DFT results

Formula, Space group, System, Method, Remark, Result, measured
CsRhPdSb2, #119, -, r²SCAN+rVV10, -, volume 28.6 Å³/atom, -
Sm4Ru7Ge6, #229, -, DFT-r2SCAN, 4f levels left out, computed band gap 0.00 eV, -
K4Zn3H2F8, I4/mmm, -, "derived from HSE06, and from the study of self-trapping (r²SCAN, with the carrier's self-interaction removed), with any spin-orbit correction", -, "computed band gap, with any spin-orbit shift, less the depth of the self-trapped hole's level 3.01 eV", -
Sc4Al2O9, #14, -, DFT-PBEsol, -, volume 11.4 Å³/atom, -
InRe3N6, #189, -, DFT-r2SCAN, -, volume 11.9 Å³/atom, -
RhBe, #221, -, "r²SCAN, from the Fermi surface", -, mean plasma frequency 8.86 eV, -
SrCa3Se4, R-3m, -, r²SCAN+rVV10, -, density 4.04 g/cm³; energy above competing phases 8 meV/atom; cohesive energy 4.76 eV/atom, -
Ag2Al2TeS3, #5, -, G0W0 with spin-orbit coupling, -, computed band gap 2.87 eV, -
Tl3Ga9O2S13, #174, P replacing S, "the study of a defect (r²SCAN, against HSE06's band edges)", -, "defect's formation energy in mid-gap, under the growth that favours it 1.35 eV", -
PbAu8In7Se16, #1, -, HSEsol, -, computed band gap 1.22 eV, -
8H-SiC, -, -, DFT-HSE06, -, computed least direct gap 4.45 eV; density 3.24 g/cm³; energy above competing phases -274 meV/atom, "SiC (cubic, F-43m): smallest direct gap = 6.0 eV (300 K); SiC (hexagonal, P63mc): density = 3.21 g/cm³ (293 K)"
KY3Hf4Sb2Te2O24, #147, -, DFT-r2SCAN, -, volume 13.9 Å³/atom, -